Calculated properties

| compound | space group | case | theory | remark | result |
|---|---|---|---|---|---|
| 4H-SiC | P63mc | Ti on Si's site next to interstitial C, 4H polytype, charge -1, spin 1/2, on the quasi-cubic site of Si, about Cs symmetry, nucleus: Si with 4 C at 1.84 to 1.91 Å, 4.39 Å from the atom with the most spin, mean of 2 alike | DD-PBE0 on HSE06 geometries | - | N↑ − N↓ in the atom's Voronoi cell 0.007 electrons |
| NbN | Fm-3m | under a constant hydrostatic pressure of 8 GPa, in tension along [111], other stresses relaxed, stress and strain counted from the hydrostatic state | DFT (r2SCAN) | in r2SCAN the structure is unstable, or nearly so, even before it's strained | true stress at 1% tensile strain 1.86 GPa; true stress at 2.5% tensile strain 4.88 GPa; true stress at 5% tensile strain 10.5 GPa; true stress at 7.5% tensile strain 15.2 GPa; true stress at 10% tensile strain 18.9 GPa; true stress at 10.6% tensile strain 19.2 GPa |
| gas-phase dissociation P(NH2)(NHtBu)2 → P(NHtBu)2 + NH2 | - | - | r2SCAN-D4//ωB97X-D3(BJ) | not checked against measurements | ΔE$_{diss}$(0 K) 3.15 eV |
| amorphous InGaZnO$_4$ | - | Ga atom (bonded to 4 O; 3.24 Å from the defect) at an O vacancy with one H 4.2 Å away (charge -1; as H on metal; the missing O was bonded to 2 In, 1 Ga and 1 Zn; the metals nearest to the vacant site are In at 1.6 Å, In at 2.0 Å, Zn at 2.2 Å, Ga at 3.3 Å and Ga at 3.4 Å) | LAK on r2SCAN geometries | such values missed their lab check; a learned potential made the glass; metals trap two of the electrons, and in HSE06 such forms are almost never as stable as charge +1 | NQCC C_Q for Ga-71 25.2 MHz |
| Al(C2H5)3 adsorbed on Al-terminated θ-CuAl2(001) precovered with 6.2 I per nm² | - | 1.46 nm² cell | optB88-vdW//rev-vdW-DF2 | a rough estimate, and no saddle | energy barrier for the molecule to penetrate the adlayer, relative to the gas phase 0.93 eV |
| Al–N bond breaking in AlCl2(H2O)-NHAl(OH)2(H2O) (AlN model cluster) by H2O2(aq) with its O–O bond retained | - | 3 additional explicit waters, etchant concentration 1 mol L⁻¹, via initial coordination of the entering ligand to the metal, not the lowest route located | r2SCAN-D4/SMD//B3LYP-D4 | this method missed its lab check; the metal has fewer neighbors than in many solids, so may react far more easily than its film; the metal may hold too few waters; ωB97M-V's barriers on metals are below measured ones; forms with a further bridge, which can be much lower, were left out | Gibbs free energy barrier at 25 °C (largest rise from the reactants or any preceding minimum) 76.6 kJ/mol |
| antipolar orthorhombic (Pbca) ZrO2 with La on 3.12% of the cation sites and Cl on 1.56% of the anion sites | - | stress-free, one quasi-random Zr31LaO63Cl cell | DFT-PBEsol | not checked against measurements | pseudocubic lattice parameter, shortest axis 5.052 Å; middle pseudocubic lattice parameter 5.103 Å; length of the longest pseudocubic cell edge 5.279 Å |
| Mo atom dissolved interstitially in amorphous CaMgSi$_2$O$_6$ | - | in charge state +3, E$_F$ = (E$_{VBM}$ + E$_{CBM}$)/2, averaged over the most favourable site per cell | HSE06 on r2SCAN geometries | not checked against measurements; a learned potential made the glass | incorporation energy relative to an isolated Mo atom -4.90 eV |
| Ar at the Σ19 (116)[1$\bar{1}$0] STGB in bcc Mo | - | solute concentration at the boundary of 1 atom/0.61 nm² | DFT (r2SCAN) | this method missed its lab check | segregation energy at the most stable site, relative to a substitutional site in bulk Mo (negative = favorable segregation) -2.91 eV |
| near-interface C_O plus H in an a-Al$_2$O$_3$/a-InGa$_3$Zn$_2$O$_8$ stack | - | 1.0 angstroms inside the InGa$_3$Zn$_2$O$_8$ (amorphous) from interface 1 | hybrid DFT (HSE06) | one site in one model; the passivant doesn't stay bonded at the defect | net spin polarization N↑ − N↓ in charge state +1 0.00 μ_B |
| (0001) face of beta-Si$_3$N$_4$ carrying 6.0 NH$_2$ sites and 6.0 NH sites per nm² | - | band of the antisymmetric Si-C stretch of CH3 bonded to Si (mixed with the rock of CH3 bonded to Si; skeletal bend at Si bonded to two C and two N; the higher in wavenumber of 2 such; one mode per cell) at the reacting site after the step N-H* + SiMe3(NMe2) → N-SiMe2(NMe2)* + CH4, 1.5 nm² supercell | r2SCAN+rVV10 | the product may have lower forms | d$_{avg}$ of the bonds involved in the stretching mode 1.870 Å; k$_∥$ (Cartesian, interatomic, along the bond) 14.4 eV/Å²; relative contribution of the named vibration to the band 38 % |
| an O vacancy near the interface of amorphous Y2O3 on amorphous SiO2 | - | 2.7 Å into the amorphous Y2O3 from interface 1, at a site bonded to 4 Y | DFT (r2SCAN) | one site in one model; a nearby site is lower; a lower state of another sort isn't counted; the same calculation in HSE06 missed its lab check | effective electron correlation energy, U_eff, of the defect in charge state 0 0.73 eV |
| In-Ga-O in the amorphous phase (In:Ga at. ratio 1:1) | - | O atom (bonded to 1 In and 2 Ga; 2.75 Å from the defect) at an O vacancy holding one H (charge +1; as H on metal; the missing O was bonded to 2 In and 1 Ga; nearest metals Ga at 1.7 Å, In at 2.2 Å, In at 2.3 Å, In at 3.6 Å and In at 3.7 Å) | DFT (r2SCAN) | not checked against measurements; a learned potential made the glass; without the cell's charged background, about 0.2 eV higher per unit of positive charge; with the core hole its sign may differ | O 1s binding energy shift in the initial-state approximation, relative to the O mean in the pristine film -0.18 eV; initial-state O 1s core-level binding energy shift relative to the same atom in the defect-free structure -0.21 eV |
| zinc-blende ZnSe | F-43m | Si on Zn's site, charge +2, no free-carrier scattering, 1e20 defects/cm³ | HSE06 (partly with r2SCAN force constants) + T-matrix and Boltzmann transport | the same calculation in r2SCAN missed its lab check on dopants that give free carriers; the defect's scattering is probably a little low | κ$_{ph}$ at T = 200 K 18.4 W/(m K); κ$_{ph}$ at T = 400 K 9.72 W/(m K); κ$_{ph}$ at T = 600 K 6.42 W/(m K) |
| substitutional Nb on the Te site in freestanding 2H-MoTe$_2$ monolayer | - | - | rev-vdW-DF2 | such values missed their lab check | transition level ε(-/2-) measured from the VBM 1.74 eV; transition level ε(-/2-) measured down from the CBM -0.64 eV; (-1/-2) charge transition level relative to the vacuum level -3.34 eV |
| third transition state in the aqueous cleavage of the Si-Si bond of Si(OH)3-Si(SiH3)3 (a cluster model of silicon) by HF | - | 3 further explicit waters, etchant at 1 mol/L, associative path; at this point: H transfer | B3LYP-D4/C-PCM | - | internuclear distance of the scissile Si–Si bond to the leaving group 4.677 Å; magnitude of the imaginary vibrational frequency 607 1/cm |